First-principles data

rev-vdW-DF2 run on SiO₂(101) (α-cristobalite, 4.9 single silanols/nm²), band of the C-C stretch of CH2 bonded to C and Si (mixed with the C-C stretch of CH3 bonded to C; skeletal bend at Si bonded to C and three O; the higher in wavenumber of 2 such; one mode per cell) at the reacting site after the step O-H* + Si(nPr)(OMe)3 → O-Si(nPr)(OMe)2* + MeOH, cell area 1.6 nm² (remark: the product may have lower forms) finished: average length of the stretching bonds = 1.542 Å
rev-vdW-DF2 run on otherwise Cl-covered Si(001)-2×1, band of the Si-Cl stretch of Cl bonded to Si (one mode per cell) at the reacting site after the step AsCl3(g) → AsCl2* + Cl* (at the two atoms of one dimer (bare Si and bare Si)), 2.4 nm² cell (remark: the product may have lower forms) finished: average length of the stretching bonds = 2.073 Å